First-principles data

Compound; System; Method; Remark; Cu 2p3/2 chemical shift referenced to the substrate's own Cu 2p3/2 line [eV]
bare Cu2O(111); "surface Cu atom (bonded to 2 O; 0.9 Å below the adsorbate-free surface's top heavy atom; one of 2 alike) beside reacted trisilylamine (split into H8NSi3 (on Cu and O) and H (on Cu)), coverage 0.81 per nm²"; HSE06 ΔSCF on r²SCAN+rVV10 geometries; "its lab check passed, but had no case like this; another termination may be more stable; the surface is metastable, as it has a lower form; other products may be lower; less sure for a transition metal in a compound"; 0.26